First-principles data

## SnZnSc₂O₆ [P-6m2], under 2 GPa
DFT-PBEsol results
a: 3.472 Å
c: 11.34 Å
density: 5.193 g/cm3
mean NN distance: 2.002 Å
shortest Sc nearest-neighbour distance: 2.060 Å
longest Sc bond length in the first coordination shell: 2.060 Å

## ZrHf₃N₂ [Amm2], -1% equibiaxial strain in (001)
DFT-PBE results
a: 3.238 Å
b lattice parameter: 7.488 Å
c: 7.668 Å
density: 11.69 g/cm3
mean NN distance: 2.230 Å
shortest Hf nearest-neighbour distance: 2.214 Å

## RuTiBa₂O₆ [P4/mmm], -1% equibiaxial strain in (001)
DFT-PBEsol results
a: 3.923 Å
c: 8.045 Å
density: 6.967 g/cm3
mean NN distance: 2.129 Å
shortest Ru nearest-neighbour distance: 1.962 Å
longest Ru bond length in the first coordination shell: 2.038 Å

## Sr5Ni2BiO10 [I4/mmm]
PBE+U results
a: 5.345 Å
c: 18.20 Å